Cr substituting for Mn in MgMnO2 [C2/m] (1 in 8) was studied in PBEsol+U, where its calculated largest gap near EF equals 1.118 eV and its calculated E_gap (HOMO-LUMO) equals 0.673 eV.

The (101) surface plane of ZrGeSb [P4/nmm, tetragonal] (3.5 Å thick film) was studied in MACE-MPA-0 (machine-learned potential), where its E_surf equals 1.03 J m-2.

Within rev-vdW-DF2, a 2D form of ordered W₀.₅Mo₀.₅O₃ [Pmc2₁, orthorhombic] (2 monolayers) (remark: doubtful) is found to have an E_vac − E_CBM of 8.37 eV.

Within PW91, B2 RuAl [Pm-3m] (remark: doubtful: it includes the strain energy of another functional's geometry) is found to have a ΔEf of -0.64 eV per atom. In the lab, it shows a formation enthalpy of -120 kJ/mol.

Within r2SCAN+rVV10, a neutral In vacancy defect (Vac(In)) (next to 1 Au and 12 In) in In₂Au [P4/nmm, tetragonal] (24-atom simulation cell) (remark: doubtful) is found to have a density of electronic states g(E) within roughly 0.4 eV on either side of the Fermi level of 0.371 states/eV per atom.

The (110) surface plane of NaCl-type indium monotelluride (4.4 Å thick film) was studied in DFT-LDA (remark: doubtful: it includes the strain energy of another functional's geometry), where its E_surf equals 0.42 J m-2.

Within HSE06@PBE, Al₂InAs₃ [P3m1, trigonal] is found to have a calculated band gap of 1.56 eV.

Within GGA-PBEsol, silver (Ag) [R3̄m, rhombohedral] is found to have a density of electronic states g(E) within roughly 0.2 eV on either side of the Fermi level of 0.277 states/eV per atom and a mean Fermi speed of 13.04 10⁵ m/s.

Within B3LYP, ordered Mg₀.₅Zn₀.₅O [R3̄m, rhombohedral] is found to have a calculated largest gap near EF of 4.897 eV and a calculated E_gap (HOMO-LUMO) of 4.897 eV. In the lab, Mg0.5Zn0.5O (alloy) shows a band gap of 4.5 eV (film).

The (010) surface of Al4P3As [Cm] (7.9 Å film) was studied in HSE06@PBE, where its calculated direct band gap equals 2.333 eV.

ordered Sc₀.₅Ga₀.₅N [Fd3̄m, cubic] was studied in PET-OMAD-S (machine-learned potential), where its volume equals 10.3 A^3/atom.

Within GGA-PBEsol, Cr3Si-type Nb₃Sb is found to have a ΔEf of -0.34 eV per atom.

ordered KAg₄Te₁.₅Se₁.₅ [Pmm2, orthorhombic] was studied in GGA-PBEsol, where its density of electronic states g(E) within roughly 0.4 eV on either side of the Fermi level equals 0.338 states/eV per atom.

A Ga atom occupying an Al lattice site (Ga(Al)) in ordered In₀.₅Al₀.₅P [P3m1, trigonal] (1 out of 9) was studied in HSE06@PBE, where its calculated largest gap near EF equals 2.165 eV and its calculated E_gap (HOMO-LUMO) equals 2.165 eV. In the lab, In0.5Al0.5P (alloy, F-43m) shows a smallest direct gap of 2.61 eV (film, 6e+17 carriers per cm³, p-type cladding layer in laser structure, photoreflectance).

Within GGA-PBEsol, a Si atom occupying an Al lattice site (Si(Al)) in Al₄Ni₃Co [Im3̄m, cubic] (1 out of 16) is found to have an a-axis length of 5.698 Å, an average nearest-neighbor distance at the 8-coordinate dopant site of 2.408 Å and a volume change per atom of -0.639 %.

Mo₃SeS₅ [Cm, monoclinic] was studied in vdW-DF-cx, where its calculated direct band gap equals 0.972 eV.